DFT results

Calculations on SiH2N(CH3)2 on Co/Si-terminated CoSi(100) with optB88-vdW//rev-vdW-DF2 (remark: the same calculation in rev-vdW-DF2 missed its lab check) yield a formation energy (gas-phase reference states: CH4, NH3, SiH4, H2) of -0.32 eV.
Calculations on P_As in zinc-blende AlAs (F-43m, No. 216) (defect charge q = 0, n_def = 1 × 10^20 cm^-3, T = 300 K, RTA solution) with r2SCAN + T-matrix and Boltzmann transport (remark: this method missed its lab check) yield a phonon frequency at 50% thermal conductivity accumulation of 2.1 THz and a phonon mean free path at 50% cumulative thermal conductivity of 350 nm.
Calculations on the (210) surface of Cu (Fm-3m) (unreconstructed, vicinal to (110)) with RPBE on rescaled PBEsol geometries (remark: not checked against measurements) yield a surface formation energy of 1.36 J/m². Experimentally, Cu (Fm-3m) has a mean surface energy of 1.7 J/m² (approximate, solid-vapour).
With HSE06-D3(BJ)//r2SCAN+rVV10, we obtain for the reaction Si2H6 → SiH2(SiH3)* + H* (opening one of the surface's Si-O bonds) on dehydrated a-SiO2 (1.4 free OH nm⁻², strained and exposed Si) (supercell area of 1.45 nm²) (remark: not checked against measurements; one patch of a glass that a learned potential made; the slab has a lower form) a ΔE_rxn (separated reactants → adsorbed products) of -1.85 eV.
Calculations on Cr_i in monoclinic ScAl7N8 (Cm, No. 8) (chemically ordered alloy) with r2SCAN with HSE06 band edges (remark: a lower state may be missing; less sure for a partly filled d or f shell; an unsure finite-size correction; the host's gap may be too narrow) yield a triple donor level (3+/2+) above Ev of 2.49 eV, a triple donor level (3+/2+) below Ec of 2.86 eV, a double donor level (2+/+) above Ev of 3.21 eV and a double donor level (2+/+) below Ec of 2.13 eV.
With ωB97M-V without VV10//ωB97X-D3(BJ), we obtain for gaseous MoCl2(NCMe)2 (name: bis(acetonitrile)dichloromolybdenum) (remark: not checked against measurements) a mean static electronic polarizability ⟨α⟩ of 21.2 Å3.
With r2SCAN-D4/SMD//B3LYP-D4, we obtain for the aqueous cleavage of the Si-O bond of Si(NHSiH3)2(OH)-OSiH3 (a cluster model of silicon oxynitride) by water (helped by H3PO4) (3 further explicit waters, etchant at 1 mol/L, associative path) (remark: this method missed its lab check; in ωB97M-V/SMD it lies below a neighboring minimum, so is no barrier from that side) a Gibbs free energy of the second transition state (H transfer) relative to the separated reactants at 25 °C of 22.7 kJ/mol and a ΔG‡ for H transfer via TS3 measured from the separated reactants at 25 °C of 44.6 kJ/mol.
Calculations on InNbS2 (P-6m2) (r2SCAN structure) with DFT-PBEsol yield a resistivity–mean free path product for transport along a, constant-λ approximation of 23.1 ×10⁻¹⁶ Ω m², a c-axis ρ₀λ figure of merit in the constant-mean-free-path approximation of 36.1 ×10⁻¹⁶ Ω m² and a ratio λ/⟨σ⟩ of mean free path to direction-averaged conductivity (constant λ) of 26.3 ×10⁻¹⁶ Ω m².
Calculations on monoclinic Ga2O3 (C2/m, No. 12) (β-gallia-type structure, axes b < c < a, β = 104°, in hydrostatic tension) with RPBE yield a hydrostatic stress σh (tension positive) at 3.5% average linear strain of 11.5 GPa.
Calculations on the band of the P-P stretch of PH2 bonded to P (mixed with the motion of the slab's own bonds; one mode per cell) at the reacting site after the step PH3(g) + H* → PH2* + H2(g) (at a surface P atom; with one H on each dimer) on H-covered In0.5Ga0.5P(001)-2×2 (simulation cell of 1.3 nm²) with rev-vdW-DF2 (remark: not checked against measurements; the product may have lower forms) yield an IR intensity per cell with the field normal to the surface of 0.0 km/mol.
With CCSD(T)//ωB97X-D3(BJ), we obtain for Br⁻ production by DEA to gas-phase RhBr3 with RhBr2 as the neutral fragment (remark: not checked against measurements; a ground state's spin is unsure) a 0 K thermochemical threshold energy of -1.41 eV.
With ωB97M-V//ωB97X-D3(BJ), we obtain for the vapor-phase elimination of atomic Br from CClBr to give CCl (remark: not checked against measurements) a bond strength (BDE, 0 K) of 2.56 eV.
Calculations on a single gas-phase pair of neutral Br and Ir atoms (lowest electronic state found, head-on collision, vs. center-of-mass energy) with scalar-relativistic Hartree-Fock (remark: not checked against measurements) yield a turning-point distance for a collision energy of 300 eV of 0.934 angstrom, a turning-point distance for a collision energy of 1000 eV of 0.689 angstrom and a turning-point distance for a collision energy of 3000 eV of 0.509 angstrom.
With r2SCAN on HSE06 geometries, we obtain for the V_Zn–N_O center in B4 ZnO (q = -2, S = 1/2, approximate Cs symmetry) a total spin population on the N atoms of 0.88 electrons, a total spin population on the O atoms of 0.07 electrons and a total spin population on the Zn atoms of 0.05 electrons.
With r2SCAN on r2SCAN+rVV10 geometries, we obtain for a Cl atom (bonded to 3 W of the surface) of reacted ClF3 (split into Cl (on W) and 3 × F (on W)) on bare W(110) surface (coverage = 0.88/nm2) (remark: other products may be lower) a ground-state partial charge on Cl from Bader analysis of -0.62 e, a Q_Bader of Cl (final state, incl. core-hole charge) of -0.11 e and a Bader electron gain ΔN of the adsorbate in response to core ionization (overestimates the transferred charge) of 0.51.
With scalar-relativistic PBE0, we obtain for an isolated pair of neutral Sb and Xe atoms (lowest electronic state found, head-on collision, by centre-of-mass energy) (remark: not checked against measurements) a turning-point distance for a collision energy of 1 eV of 2.895 angstrom, a turning-point distance for a collision energy of 3 eV of 2.357 angstrom, a turning-point distance for a collision energy of 10 eV of 1.977 angstrom, a turning-point distance for a collision energy of 30 eV of 1.656 angstrom, a turning-point distance for a collision energy of 100 eV of 1.306 angstrom and a turning-point distance for a collision energy of 300 eV of 1.020 angstrom.
Calculations on the reaction cyclo[CH(O)CHCHCHCH]* → cyclo[CCH(O)CHCHCH]* + H* on Ru(10-15) with r2SCAN+rVV10//rev-vdW-DF2 (remark: not checked against measurements) yield a reaction energy with each species adsorbed separately of -0.27 eV.
With LAK, we obtain for ScPd2Ga (Fm-3m) (r2SCAN structure) (remark: the lattice has imaginary phonons at 295 K in one or more functionals) a ρ₀λ figure of merit in the constant-mean-free-path approximation of 9.48 ×10⁻¹⁶ Ω m².
With ωB97M-V//ωB97X-D3(BJ), we obtain for the gas-phase reaction Hf(CH3O)3Cp + cyclo[OSiH2OSiH2OSiH2] → Hf(OSiH2OSiH2OSiH2(cyclo[CHCHCHCHCH]))(CH3O)3 (second reactant: a molecular model of a siloxane ring of three Si; surface modeled: silica) (remark: not checked against measurements) a ΔH‡(298 K) relative to separated reactants on the singlet surface of 122.9 kJ/mol.
Calculations on θ-CuAl2 (101)[010] STGB containing Sn substituted for Cu (4.34 at/nm² of solute) with LAK + Landauer transport (remark: the same calculation in r2SCAN missed its lab check on pure metals' clean boundaries; a lower structure of the clean boundary exists; the solute changed the boundary's structure; may not be converged) yield a ΔγGB (specific resistance change from the clean GB) of 0.378 fΩ m², a resistance-area product of 1.05 fΩ m², a mean electron reflectance of 50.2 % and a ballistic Landauer conductance per unit area of 0.4762 ×10¹⁵ S/m².
Calculations on the reaction [C5H7O2]* + RuCpEt(CO)2 → [C5H7O2]Ru(C5H5)Et(CO)* + CO (RuCpEt(CO)2 = dicarbonyl(cyclopentadienyl)(ethyl)ruthenium) at a full inhibitor layer of acetylacetone (enol) (bound by Hacac + NH2* → C5H7O2* + NH3; 3.4 per nm²) on a-Si3N4 with 4.3 NH2/nm² and 4.3 NH/nm² (supercell area of 1.16 nm²) with r2SCAN+rVV10 (remark: an unconfirmed saddle; one patch of a glass that a learned potential made; the slab has a lower form) yield a reacting Ru-O distance at the transition state of 2.13 angstrom and a reacting Ru-C distance at the transition state of 2.30 angstrom.
Calculations on [CrCl(OH)2(H2O)3] dissolved in water (octahedral, S = 3/2) with B3LYP-D4/C-PCM with no outer waters yield a largest harmonic wavenumber of 3816 1/cm.
With HISS, we obtain for the H_i–F_i center in monoclinic InGaZnO4 (P2/m, No. 10) (no cation disorder, net spin moment per supercell 1 μB in charge state +1 and 0 μB in charge state 0) (remark: the same atoms are lower as another defect; such values missed their lab check) a vertical emission energy for radiative capture of an electron by the defect in charge state +1 of 1.50 eV and a Franck-Condon photoionization energy for hole release from charge +1 of 2.54 eV.
With ωB97X-D3(BJ), we obtain for a ligand-transfer intermediate in the gas-phase reaction MoI4 + AlCl3 → MoClI3 + AlCl2I (triplet, both the breaking and the forming bonds present) a r(Al–I) for the bond made in the reaction of 2.61 angstrom and a Mayer bond order (MBO) of the Al–I bond created during the reaction of 0.62.
With RPBE, we obtain for C2H2 adsorbed on bare Ir(111) (coverage 0.98 per nm², intact) (remark: the same calculation in r2SCAN+rVV10 missed its lab check) an adsorption energy, defined as E(adsorbate/surface) − E(surface) − E(free adsorbate) of -2.23 eV.
Calculations on a single gas-phase pair of neutral Ag and W atoms (lowest electronic state found, head-on collision, vs. center-of-mass energy) with scalar-relativistic r2SCAN (remark: not checked against measurements) yield a turning-point distance for a collision energy of 300 eV of 0.962 angstrom, a turning-point distance for a collision energy of 1000 eV of 0.730 angstrom and a turning-point distance for a collision energy of 3000 eV of 0.537 angstrom.
With ωB97M-V/SMD//B3LYP-D4, we obtain for the aqueous cleavage of the Si-N bond of Si(NHSiH3)2(OH)-NHSiH3 (a cluster model of silicon nitride) by NH2OH (by its O) (3 additional explicit water molecules, 1 M etchant, associative mechanism) (remark: this method missed its lab check) a relative electronic energy of TS3 (Si-N scission, separated reactants set to zero) of -25.9 kJ/mol and a product complex (PC) electronic energy relative to infinitely separated reactants of -56.2 kJ/mol.
With scalar-relativistic Hartree-Fock, we obtain for a single gas-phase pair of neutral O and In atoms (lowest electronic state found, head-on collision, vs. center-of-mass energy) (remark: not checked against measurements) a turning-point distance for a collision energy of 1 eV of 1.618 angstrom, a turning-point distance for a collision energy of 3 eV of 1.523 angstrom, a turning-point distance for a collision energy of 10 eV of 1.357 angstrom, a turning-point distance for a collision energy of 30 eV of 1.159 angstrom, a turning-point distance for a collision energy of 100 eV of 0.899 angstrom and a turning-point distance for a collision energy of 300 eV of 0.674 angstrom.
Calculations on SnO2 (P42/mnm) with Hf on 2.08% of the Sn sites (5.7×10²⁰ cm⁻³) (periodic array of neutral dopants, at the undoped r2SCAN lattice, no spin-orbit coupling) with LAK on r2SCAN geometries (remark: not checked against measurements) yield a CB velocity ratio (doped/undoped, corrected for zone folding, at the EF expected for 1 e⁻ per dopant) of 0.99, an unfolded conduction-band spectral weight at the Fermi level expected for one electron per dopant of 98 %, a Hf-projected weight of the conduction band at the EF expected for one electron per dopant of 0.2 % and a site-projected conduction-band weight (replaced atom, before doping, at the level reached with one electron per dopant) of 1.2 %.
Calculations on a single gas-phase pair of neutral Zn and Sn atoms (lowest electronic state found, head-on collision, vs. center-of-mass energy) with scalar-relativistic r2SCAN (remark: not checked against measurements) yield a turning-point distance for a collision energy of 1000 eV of 0.631 angstrom and a turning-point distance for a collision energy of 3000 eV of 0.4553 angstrom.
Calculations on tetragonal Al4Ca (I4/mmm, No. 139) (single-crystalline, (100) top surface, I ∥ [010], specularity parameter p = 0 at all surfaces) with r2SCAN + a Boltzmann size-effect model (remark: not checked against measurements; its bulk resistivity comes from a calculation that missed its lab check) yield a ρ_film (5 nm, 295 K) of 33.8 micro-ohm cm, a ρ_film (10 nm, 295 K) of 25.9 micro-ohm cm and a ρ_film (20 nm, 295 K) of 21.8 micro-ohm cm.
Calculations on Ce-substituted tetragonal ZrO2 (P42/nmc) with a dopant cation fraction of 12.5% and dopant clustering on neighboring sites (fully relaxed Zr28Ce4O64 supercell) with HSE06 on r2SCAN+rVV10 geometries (remark: not checked against measurements) yield a highest occupied level relative to that of the polar Pca2_1 phase, aligned at the anions of -0.16 eV and a conduction-band-minimum shift from the polar Pca21 phase's value, anion-aligned of 0.10 eV.